We ran GGA-PBEsol on VFe3O6 (space group R3, No. 146) (remark: not the ground state; doubtful: two programs disagree under PBEsol) and found that its energy relative to the composition-weighted average of Fe2O3 and V2O3 in their R-3c forms is 38.31 meV per atom.
When VFeO3 (space group R3c, No. 161) is calculated with DFT-LDA (remark: doubtful: it includes the strain energy of another functional's geometry), the energy relative to the composition-weighted average of Fe2O3 and V2O3 in their R-3c forms is 39.85 meV per atom.